First-principles data

According to HSE06+rVV10 on r2SCAN+rVV10 geometries, free-standing monolayer 1H-MoS2 at 4% biaxial tension with two S vacancies, one in each face and as close as possible, plus one adsorbed In atom (remark: the same calculation in r2SCAN+rVV10 missed its lab check) has a binding energy (at its deepest site, against the free atom, positive if bound) of 3.12 eV and an energy relative to an adatom on the pristine sheet (at its deepest site) of -0.93 eV. At the RPBE on r2SCAN+rVV10 geometries level, one Nb atom on free-standing monolayer 1H-MoTe2 with one Te vacancy in the upper face (remark: the same calculation in r2SCAN+rVV10 missed its lab check) shows a binding energy (at its deepest site, against the free atom, positive if bound) of 5.44 eV and an energy relative to an adatom on the pristine sheet (at its deepest site) of -3.74 eV. According to RPBE on rescaled r2SCAN geometries, the Ru_Al + O_i defect complex in Al (Fm-3m, #225) (separated by 3.37 Å, 2 host atoms adjacent to both, 4 Al around O, 108-site supercell) (remark: not checked against measurements; may not be converged with the k-mesh) has a binding energy (positive if they attract) of 0.033 eV. According to rev-vdW-DF2 on r2SCAN+rVV10 geometries, one Ca atom on free-standing pristine monolayer 1T-ZrS2 (remark: the same calculation in r2SCAN+rVV10 missed its lab check) has a binding energy (at its deepest site, against the free atom, positive if bound) of 3.87 eV. At the RPBE on rescaled r2SCAN geometries level, the Al_W + O_i defect complex in W (Im-3m, #229) (periodic simulation cell of 108 sites) (remark: not checked against measurements; the interaction reaches far, so further shells and periodic images may matter) shows a binding energy (of the most stable configuration found, positive if they attract) of 1.282 eV. According to RPBE on rescaled r2SCAN geometries, the C-O pair (both atoms off-center substitutionals on Ni sites) in NiSi (Pnma, #62) (MnP-type, 96 sites, relaxed pair distance 2.59 Å, unrelaxed site spacing 3.85 Å, sharing 2 host nearest neighbours, C neighbours 4 Si + 1 Ni, O neighbours 3 Si) (remark: not checked against measurements; may include binding to the vacancies beside the guests; the interaction reaches far, so further shells and periodic images may matter) has a binding energy (positive if they attract) of 0.163 eV. At the DFT-r2SCAN level, the Ru_Co + O_i defect complex in Co (Fm-3m, #225) (periodic simulation cell of 108 sites) (remark: not checked against measurements; r2SCAN overstates cobalt's moment) shows a binding energy (of the most stable configuration found, positive if they attract) of 0.005 eV. According to r2SCAN+rVV10, single Hf atom on freestanding monolayer 1H-MoSe2 with an O_Se substitutional defect in the upper face (remark: this method missed its lab check; at its deepest site the atom has taken the place of one Mo, which it pushed off; a lower state that displaces an atom of the sheet isn't counted) has a binding energy (at its deepest site, against the free atom, positive if bound) of 4.64 eV, an energy relative to bulk Hf (at its deepest site) of 2.05 eV and an energy relative to an adatom on the pristine sheet (at its deepest site) of -2.32 eV.